When the C_Si–F complex near the interface between SiO2 and the polar faces of 4H-SiC (interface 1 (SiO2 on the silicon face, (0001), of 4H-SiC), 5.8 Å into the 4H-SiC) is calculated with r²SCAN (remark: one site in one model; a metastable level in HSE06; the same calculation in HSE06 missed its lab check), the thermodynamic transition level ε(+1/0) relative to the 4H-SiC valence band maximum is 1.50 eV and the thermodynamic transition level ε(0/-1) relative to the 4H-SiC valence band maximum is 1.25 eV.